compound & system & theory & remark & thermodynamic threshold energy at 0 K [eV] \\
\hline
gas-phase dissociative ionization e⁻ + ZrCl2(NMe2)2 → ZrCl2(NMe2) + NMe2⁺ + 2 e⁻ & - & B2GP-PLYP-D3(BJ)//ωB97X-D3(BJ) & not checked against measurements; a ground state's spin is unsure; the ion is taken intact, though it has a lower isomer & 12.73 \\
the gas-phase ion-pair formation e⁻ + MoOCl4 → MoOCl3⁺ + Cl⁻ + e⁻ & - & CCSD(T)//ωB97X-D3(BJ) & not checked against measurements; some of this molecule's thresholds have a large triples correction & 7.12 \\
electron-attachment-induced CO loss from gas-phase RuBr(CO)4 giving RuBr(CO)3⁻ & - & B2GP-PLYP-D3(BJ)//ωB97X-D3(BJ) & not checked against measurements & -2.03 \\
gas-phase dissociative ionization e⁻ + ZnMeCl → ZnMe + Cl⁺ + 2 e⁻ & - & CCSD(T)//ωB97X-D3(BJ) & not checked against measurements & 17.65 \\
gas-phase ion-pair formation e⁻ + InCl2(OPh) → InCl2⁻ + OPh⁺ + e⁻ & - & ωB97M-V//ωB97X-D3(BJ) & not checked against measurements & 7.47 \\
gas-phase dissociative electron attachment e⁻ + FeCpH(CO) → FeCp(CO) + H⁻ & - & r²SCAN-D4//ωB97X-D3(BJ) & not checked against measurements & 1.71 \\
the gas-phase dissociative ionization e⁻ + MoCpMe(CO) → MoMe(CO) + Cp⁺ + 2 e⁻ & - & B2GP-PLYP-D3(BJ)//ωB97X-D3(BJ) & not checked against measurements; a ground state's spin is unsure & 12.41 \\
the gas-phase dissociative electron attachment e⁻ + GaMe2(OPh) → GaMe2 + OPh⁻ & - & PBE0-D3(BJ)//ωB97X-D3(BJ) & not checked against measurements & 1.18 \\
electron-impact ion-pair formation of Mo⁺ and F⁻ from gas-phase MoF & - & ωB97M-V//ωB97X-D3(BJ) & not checked against measurements & 8.44 \\
gas-phase ion-pair formation e⁻ + EtCpH → C6H7⁺ (SMILES [CH2]C1=CC=CC1) + CH3⁻ + e⁻ & parent molecule: 1-ethylcyclopentadiene & r²SCAN-D4//ωB97X-D3(BJ) & not checked against measurements & 9.67 \\
the gas-phase dissociative electron attachment e⁻ + C2H5Br → CH2Br + CH3⁻ & parent molecule: bromoethane & r²SCAN-D4//ωB97X-D3(BJ) & not checked against measurements & 3.59 \\
the gas-phase dissociative electron attachment e⁻ + GeMe(OMe) → GeMe + OCH3⁻ & - & PBE0-D3(BJ)//ωB97X-D3(BJ) & not checked against measurements & 2.31 \\
the gas-phase dissociative ionization e⁻ + AgCp → Ag + Cp⁺ + 2 e⁻ & - & r²SCAN-D4//ωB97X-D3(BJ) & not checked against measurements & 9.66 \\
the gas-phase dissociative ionization e⁻ + BMe → B + CH3⁺ + 2 e⁻ & - & r²SCAN-D4//ωB97X-D3(BJ) & not checked against measurements & 13.88 \\
gas-phase dissociative electron attachment e⁻ + Nb(OMe) → Nb + OCH3⁻ & - & PBE0-D3(BJ)//ωB97X-D3(BJ) & not checked against measurements & 2.66 \\
the gas-phase dissociative ionization e⁻ + CrMe2 → CrMe + CH3⁺ + 2 e⁻ & - & ωB97M-V//ωB97X-D3(BJ) & not checked against measurements & 11.80 \\